r2SCAN+rVV10 gives intermetallic HfIrAl2 (space group Cmcm) an electronic DOS in a window of about ±0.4 eV centered on the Fermi energy of 0.426 states/eV per atom.
r2SCAN gives the neutral v_Nb defect (site 1 of 2) in intermetallic Nb5MoSn2 (space group P-4m2) (cell size N_atoms = 32) a mean outward relaxation of the nearest neighbours around the defect of 0.010 Å and a greatest distance moved by any host atom of 0.058 Å.
mBEEF gives the (110) intermetallic Ti2MoAu surface (space group P4/mmm) (4.5 Å thick film) a work function φ of 4.28 eV.
r2SCAN+SOC predicts that intermetallic Ta2W2Mo (space group R-3m) has a formation energy of -0.08 eV/atom.
HSEsol gives the (0001) intermetallic Ni3Au2In2 surface (space group R-3m) (20.0 Å thick film) (remark: doubtful: it includes the strain energy of another functional's geometry) a surface energy of 1.23 J m-2.
HSE06 predicts that the (010) facet of calcium magnesium sulfide CaMg2S3 (space group Immm) (10.8 Å thick film) has a surface energy of 0.38 J m-2.
HSE06+D3 gives a two-dimensional (2D) nanosheet of ZrTeSe4 (space group C2/m) (thickness 1 layer) an ionization energy of 5.95 eV.
HSE06 predicts that a (001)-oriented film of scandium selenide ScSe2 (~10 Å thick, outermost Se replaced by Te) has a calculated lowest direct band-gap energy E_dir of 1.340 eV.